Within r2SCAN, Fe on Zn's site in MgZn3Se4 (P-43m) (an ordered alloy) is found to have a Bader charge on Fe for defect charge state q = +1 of 1.15 e and a Bader charge on Fe for defect charge state q = 0 of 0.98 e.